Simulation summary

r2SCAN, against HSE06's band edges predicts that Ga incorporated on the P sublattice in LaP7 [P21/c, monoclinic] has an acceptor transition level relative to the valence band maximum of 1.02 eV, a distance of the deepest charge transition level from the closer band edge of 0.42 eV, a defect-related photoluminescence (PL) peak energy of 0.64 eV and a classical capture barrier height in the configuration coordinate diagram of 0.28 eV.
r2SCAN, against HSE06's band edges gives B incorporated on the P sublattice in Cu3OPSe3 [Cm, monoclinic] an acceptor transition level relative to the valence band maximum of 0.01 eV and a distance of the deepest charge transition level from the closer band edge of 0.28 eV.
r2SCAN, against HSE06's band edges gives Cu incorporated on the Zn sublattice in Cd4S5Zn [R3m, rhombohedral] an acceptor transition level relative to the valence band maximum of 1.46 eV, a distance of the deepest charge transition level from the closer band edge of 0.74 eV, a defect-related photoluminescence (PL) peak energy of 0.55 eV and a classical capture barrier height in the configuration coordinate diagram of 0.39 eV.
r2SCAN+rVV10, against HSE06's band edges gives Cu on In's site in zinc-blende InP [F-43m] an acceptor transition level relative to the valence band maximum of 0.16 eV, a distance of the deepest charge transition level from the closer band edge of 0.58 eV, a defect-related photoluminescence (PL) peak energy of 0.76 eV and a classical capture barrier height in the configuration coordinate diagram of 1.76 eV.
r2SCAN+rVV10, against HSE06's band edges gives Hg incorporated on the Sn sublattice in As4Cd2SiSn [I-4, tetragonal] an acceptor transition level relative to the valence band maximum of 0.06 eV, a distance of the deepest charge transition level from the closer band edge of 0.35 eV, a defect-related photoluminescence (PL) peak energy of 0.47 eV and a classical capture barrier height in the configuration coordinate diagram of 0.56 eV.
r2SCAN+rVV10, against HSE06's band edges gives P incorporated on the Te sublattice in AgInMg2Te4 [I-42m, tetragonal] an acceptor transition level relative to the valence band maximum of 0.56 eV, a distance of the deepest charge transition level from the closer band edge of 0.56 eV, a defect-related photoluminescence (PL) peak energy of 1.27 eV and a classical capture barrier height in the configuration coordinate diagram of 1.76 eV.
r2SCAN, against HSE06's band edges predicts that As on Se's site in ZnAlPSe [R3m] has an acceptor transition level relative to the valence band maximum of 0.73 eV and a distance of the deepest charge transition level from the closer band edge of 0.73 eV.
r2SCAN+rVV10, against HSE06's band edges gives Mg incorporated on the Al sublattice in Al4AsSb3 [P-43m, cubic] an acceptor transition level relative to the valence band maximum of 0.12 eV and a distance of the deepest charge transition level from the closer band edge of 0.12 eV.